DFT results

Q: What does DFT (PBE) give for ordered Ta0.6Nb0.4Ru (space group P2/m) (shear strain of +4.5% between the [001] and [010] directions)?
A: The avg. NN distance rNN is 2.626 angstrom, the d_min(Nb–first shell) is 2.665 angstrom and the maximum first-shell bond length around niobium is 3.082 angstrom.